Computed values

r2SCAN+rVV10 run on hydroxylated monoclinic HfO2 (001) slab, 7.6 bridging OH per nm², 1.9 OH per nm² replaced by Br, cell area 1.05 nm² finished: E_VBM − E_vac for the upper half of the slab = -6.83 eV, local LUMO energy in the slab's upper half (vacuum level as zero) = -2.80 eV
RPBE//r2SCAN+rVV10 run on rhodium (100) surface, bare before adsorption, with 0.9 × 10¹⁴ O atoms/cm² adsorbed, reaction 1/2 O2(g) → O(surface), cell area 1.15 nm² (remark: r2SCAN+rVV10 missed its lab check) finished: mean energy of reaction for building up this coverage from zero = -1.69 eV
r2SCAN-D4/SMD//B3LYP-D4 run on aqueous Si–N bond hydrolysis in the silicon nitride model cluster SiF3-N(SiH3)2 with assistance from H2PO4⁻, 3 additional explicit H₂O, etchant at 1 mol L⁻¹, associative reaction path (remark: this method missed its lab check; the change with temperature is unreliable; another path, with a much lower barrier, may be taken instead; ωB97M-V's Si-N barriers are far below those from measured etch rates) finished: log10 of the pseudo-first-order Eyring rate constant per bond in s⁻¹ at 80 °C and 1 mol/L etchant = 6.2, log10 of the pseudo-first-order Eyring rate constant per bond in s⁻¹ at 160 °C and 1 mol/L etchant = 5.6
hybrid DFT (HSE06) run on α-quartz SiO2, complex of C incorporated on the Si sublattice and Al incorporated on the Si sublattice, spin-1 center in the +1 charge state, symmetry close to C1 finished: N↑ − N↓ summed over all Al atoms = -0.01 electrons, N↑ − N↓ summed over all C atoms = 0.00 electrons, N↑ − N↓ summed over all O atoms = 2.03 electrons, N↑ − N↓ summed over all Si atoms = -0.02 electrons
RPBE//rev-vdW-DF2 run on SiH3F adsorbed on Ru/Si-terminated CsCl-type RuSi(110) (remark: the same calculation in rev-vdW-DF2 missed its lab check on binding energies; some starts fell apart, so it may be short-lived) finished: harmonic ΔG_ads at 200 °C, 10 Pa = 0.18 eV, harmonic ΔG_ads at 300 °C, 10 Pa = 0.42 eV, harmonic ΔG_ads at 400 °C, 10 Pa = 0.67 eV
rev-vdW-DF2 run on the reaction Al(CH3)3Br* → Al(CH3)2Br* + CH3* on W(110) (remark: a reactant or product has no intact minimum) finished: aluminum-carbon distance in the activated complex (bond being broken) = 2.90 Å, magnitude of the imaginary frequency at the transition state in the rigid-slab approximation = 127 cm-1, transition-state net Bader charge of the adsorbate = -0.73 e, ZPE correction to the forward barrier = -0.02 eV
ωB97M-V/SMD//B3LYP-D4 run on aqueous cleavage of the Si-O bond of Si(OH)2-O in the ring Si(OH)2O(Si(OH)2O)2 (a cluster model of strained SiO2) by H3PO4, 3 additional explicit H₂O, etchant at 1 mol L⁻¹, associative reaction path (remark: this method missed its lab check) finished: Gibbs energy change ΔG for forming the prereaction complex from the separated reactants at 25 °C = 5.7 kJ mol⁻¹, first transition-state free energy with respect to infinitely separated reactants (silicon–oxygen bond formation and hydrogen transfer, 25 °C) = 70.0 kJ mol⁻¹, Gibbs free energy of the intermediate (adduct) relative to the separated reactants at 25 °C = 47.8 kJ mol⁻¹, G(TS2) − ΣG(isolated reactants) for Si–O bond breaking with 3 H transfers at 25 °C = 75.4 kJ mol⁻¹, G(product complex) − G(separated reactants) at 25 °C = 26.2 kJ mol⁻¹
DFT (r2SCAN) run on InGaZnO4 in the amorphous state, H atom (neighbours Ga at 1.61 Å (which has 3 O), Zn at 1.83 Å (3 O); nearest O at 2.61 and 2.66 Å) at an O vacancy holding one H (charge +1; as H on metal; the missing O was bonded to 2 Ga and 2 Zn; nearest metals Zn at 1.7 Å, Ga at 1.7 Å, Ga at 2.3 Å, Zn at 2.6 Å and Zn at 3.6 Å) (remark: such values missed their lab check, which had only other elements; a learned potential made the glass) finished: quadrupolar coupling C_Q(²H) = 0.076 MHz, asymmetry η_Q of the quadrupole coupling tensor = 0.23
ωB97M-V/SMD//B3LYP-D4 run on third transition state in the aqueous cleavage of the Si-O bond of Si(CH2Cl)(OH)2-OSiH3 (a cluster model of a low-k film or a silane's monolayer) by water, 3 further explicit waters, in pure water, associative path; at this point: Si-O breaks finished: Wiberg bond index (WBI) for the Si-O bond to the departing group = 0.20, IAO charge on the central Si atom = 1.80 e, IAO charge on the leaving O = -0.86 e
hybrid DFT (HSE06) run on YAl3N4 in Cm, Ti on Y's site, an ordered alloy (remark: this method missed its lab check on levels) finished: 300 K emission peak width (FWHM) for capture of a VBM hole by the 0 charge state = 0.65 eV
CCSD(T)//ωB97X-D3(BJ) run on gas-phase dissociative electron attachment e⁻ + InMeI2 → InI2⁻ + CH3 (remark: not checked against measurements) finished: minimum energy thermochemically required for the reaction at 0 K = -0.80 eV
r2SCAN+rVV10 run on single Ni adatom on Si(100)-(2×1):Cl (1 Cl per Si dimer atom) (remark: it lies within the top layers, so is no ordinary adatom) finished: shortest interatomic distance to Si at the equilibrium adsorption site (lowest in energy) = 2.20 Å, h_ad at the global-minimum site (zero at the clean surface's outermost atom) = -2.33 Å, Bader charge at the lowest-energy site = -0.58 e, size of the adatom's Hirshfeld spin moment at its lowest-energy binding site = 0.00 μ_B